{"formula": "Cu2InGaO4", "sg": "R-3m", "case": "periodic 2/2 multilayer", "xc": "PBEsol", "CBM effective mass [m_e]": 0.50}
{"formula": "LiHg2InSe2S2", "sg": "P-4", "case": "periodic 2/2 multilayer", "xc": "rSCAN", "CBM effective mass [m_e]": 0.13}
{"formula": "ScAlTe3", "sg": "Imm2", "case": "periodic 1/1 multilayer", "xc": "mBJ", "remark": "doubtful", "CBM effective mass [m_e]": 1.81}
{"formula": "InGaV2O8", "sg": "P-1", "case": "periodic 2/2 multilayer", "xc": "PBEsol", "remark": "doubtful", "CBM effective mass [m_e]": 2.21}
{"formula": "Cu2C2N2SeS", "sg": "Pm", "case": "3 + 3 superlattice", "xc": "HSE06", "CBM effective mass [m_e]": 0.49}
{"formula": "Ag4Si2TeSSe4", "sg": "Cm", "case": "1 + 1 superlattice", "xc": "LDA", "CBM effective mass [m_e]": 0.13}
{"formula": "Mg3ZnSe2Te2", "sg": "Pmm2", "xc": "LDA", "CBM effective mass [m_e]": 0.16}
{"formula": "NaCuMnTe2", "sg": "P3m1", "xc": "r²SCAN", "remark": "doubtful", "CBM effective mass [m_e]": 1.98}
{"formula": "ZnSiAsP", "sg": "P-4", "case": "periodic 2/2 multilayer", "xc": "HLE17", "remark": "doubtful", "CBM effective mass [m_e]": 0.17}
{"formula": "MgYCuAs2", "sg": "P3m1", "xc": "mBJ", "CBM effective mass [m_e]": 0.56}
{"formula": "RbTlF2", "sg": "Pmmn", "case": "periodic 2/2 multilayer", "xc": "r2SCAN+rVV10", "remark": "doubtful", "CBM effective mass [m_e]": 0.53}
{"formula": "cubic LaAlO3", "sg": "Pm-3m", "xc": "LDA", "CBM effective mass [m_e]": 0.52}